Calculated properties

bare Pt(111), surface Pt atom (bonded to 9 Pt, and to O of the adsorbate; 0.1 Å above the adsorbate-free surface's top heavy atom; one of 3 alike) beside the adsorbed product of the step MoO2Cl2 → MoOCl2* + O*, coverage 0.94 per nm² by r2SCAN ΔSCF on r2SCAN+rVV10 geometries (remark: its lab check passed, but had no case like this; the program warned about the relaxation's electronic state; the product may have lower forms) → Pt 4f7/2 binding energy (referenced to the Fermi level, calibrated to one measured line) 71.29 eV, ΔBE(Pt 4f7/2) vs. the substrate peak 0.23 eV, ΔBE_initial(Pt 4f7/2) vs. substrate peak 0.08 eV, final-state (screening) contribution to the Pt 4f7/2 binding energy shift from the substrate line 0.15 eV
gaseous trimethyl(methylcyclopentadienyl)platinum (Pt(MeCp)Me3), Pt atom (bonded to 8 C), isolated molecule by r2SCAN ΔSCF on r2SCAN+rVV10 geometries (remark: its lab check passed, but lacked some of these elements; its calibration, in a metal, may not carry over; less sure for a transition metal in a compound) → vacuum-referenced Pt 4f7/2 core-level binding energy calibrated against one experimental peak 79.00 eV
bare RuAl(110), Pt atom (bonded to 3 C, and to 2 Al and 2 Ru of the surface) of intact adsorbed Pt(MeCp)Me3, coverage 1.00 per nm² by PBEsol ΔSCF on r2SCAN+rVV10 geometries (remark: its lab check passed, but had no case like this; partly dissociated, with a bond stretched by over 18%; its calibration, in a metal, may not carry over; at best metastable, as a reacted form is lower; less sure for a transition metal in a compound) → Pt 4f7/2 binding energy (referenced to the Fermi level, calibrated to one measured line) 71.99 eV
p(2×2)-O/Ir(111) (0.25 ML, fcc hollow), Pt atom (in C9H15Pt; bonded to 8 C) of the adsorbed product of the step Pt(MeCp)Me3 → C9H15Pt* + H* (Pt(MeCp)Me3 dissociates at a C-H bond of the ring's methyl), coverage 0.98 per nm² by r2SCAN ΔSCF on r2SCAN+rVV10 geometries (remark: its lab check passed, but had no case like this; its calibration, in a metal, may not carry over; the product may have lower forms; less sure for a transition metal in a compound) → Pt 4f7/2 binding energy (referenced to the Fermi level, calibrated to one measured line) 73.39 eV
adsorbate-free Mo (110) facet, Pt atom (bonded to 3 C, and to 3 Mo of the surface) of intact adsorbed Pt(MeCp)Me3, coverage 0.89 per nm² by RPBE ΔSCF on r2SCAN+rVV10 geometries (remark: its lab check passed, but had no case like this; partly dissociated, with a bond stretched by over 18%; its calibration, in a metal, may not carry over; less sure for a transition metal in a compound) → Pt 4f7/2 binding energy (referenced to the Fermi level, calibrated to one measured line) 72.35 eV
Ru(0001), with a quarter layer of O in hcp hollows (2×2), Pt atom (bonded to 5 C, and to O of the surface) of intact adsorbed Pt(MeCp)Me3, coverage 0.99 per nm² by RPBE ΔSCF on r2SCAN+rVV10 geometries (remark: its lab check passed, but had no case like this; partly dissociated, with a bond stretched by over 18%; its calibration, in a metal, may not carry over; less sure for a transition metal in a compound) → Pt 4f7/2 binding energy (referenced to the Fermi level, calibrated to one measured line) 72.88 eV